First-principles data

Sc₃AlC₃ in Pnma, No. 62 by r²SCAN → mean atomic volume 12.8 Å^3/atom